First-principles data

C on Al's site next to a vacancy of Al in α-Al2O3 (R-3c) (charge +2, spin 2, about C1 symmetry, nucleus: Al with 6 O at 1.83 to 2.01 Å, 1.86 Å from the atom with the most spin) was studied in HSE (remark: the ground state is unsure; the isotropic part lacks core polarization), where its principal ²⁷Al hyperfine coupling of smallest magnitude equals -6.57 MHz, its intermediate-magnitude principal value of the ²⁷Al hyperfine tensor equals -7.33 MHz and its largest-magnitude principal value of the ²⁷Al hyperfine tensor equals -7.70 MHz. The V$_\text{N}$–Y$_\text{Al}$ center in AlN (charge -1, spin 1, about Cs symmetry, nucleus: Al with 3 N at 1.90 to 1.95 Å, 2.85 Å from the atom with the most spin) was studied in HSE (remark: the ground state is unsure; the isotropic part lacks core polarization), where its principal ²⁷Al hyperfine coupling of smallest magnitude equals 125 MHz, its intermediate-magnitude principal value of the ²⁷Al hyperfine tensor equals 131 MHz and its largest-magnitude principal value of the ²⁷Al hyperfine tensor equals 157 MHz.